Simulation summary

* Mo₂NiTi₃ (space group No. 123), neutral vacancy on the Ni sublattice, 24-atom cell: DFT-r2SCAN largest displacement of a host atom 0.059 Å
* FrLuSe₂, (112̄0)-oriented slab, about 8 Å thick (on the ordered crystal's own axes), with Cs for the outermost Fr: DFT-r2SCAN calculated lowest direct bandgap 2.545 eV
* AsP₂Sb₃Y₆ (space group No. 8): PET-OMAD-S (machine-learned potential) polycrystalline transverse sound velocity 2.781 km s⁻¹, Debye temperature (elastic) 312.7 K
* AsGa₃P₂ (space group No. 156): DFT-r2SCAN a-axis length 3.893 Å, unit-cell parameter c 19.26 Å
* Hg₄Mg₆SSeTe₈ (space group No. 6): PET-OMAD-S (machine-learned potential) average volume per atom 32.0 Å³ per atom
* SrLa5Au6 (space group Cmmm): DFT-r2SCAN density of electronic states g(E) within roughly 0.4 eV on either side of the Fermi level 0.777 states/eV per atom
* Y3PdAg2 (space group P4/mmm), (110) surface, 10.0 Å film: HSEsol workfunction 3.25 eV
* Ir₃Ni₅Si₈ (space group No. 8): r2SCAN+rVV10 density of electronic states g(E) within roughly 0.4 eV on either side of the Fermi level 0.211 states/eV per atom